Compound; Symmetry; Case; Functional; Energy of a vacancy of O in a face [eV]
triclinic GeV2O6; P-1, No. 2; -; r²SCAN+U; 2.88
monoclinic Li3FeO4; P2/c, No. 13; element: O; r²SCAN+U; 0.92